Simulation summary

Zr4TiN5 (I4/m), (110) surface, 5.0 Å film by r2SCAN meta-GGA => nearest-neighbor distance averaged over all atoms 2.136 angstrom, film thickness (nucleus to nucleus) 3.854 angstrom, shortest interatomic distance 2.118 angstrom
Au2SnSb2 (No. 166), (10-11) facet, 10.6 Å thick layer by r2SCAN meta-GGA => nearest-neighbor distance averaged over all atoms 2.740 angstrom, film thickness (nucleus to nucleus) 9.451 angstrom, shortest interatomic distance 2.688 angstrom
PdAgF4 (No. 12), (100) facet, 3.6 Å thick layer by DFT (PBEsol) => nearest-neighbor distance averaged over all atoms 2.042 angstrom, film thickness (nucleus to nucleus) 2.380 angstrom, shortest interatomic distance 1.985 angstrom
CdHg2ZnS4 (P3m1), (11-20) surface, 10.1 Å film by HSE06 hybrid DFT => nearest-neighbor distance averaged over all atoms 2.431 angstrom, film thickness (nucleus to nucleus) 8.748 angstrom, shortest interatomic distance 2.271 angstrom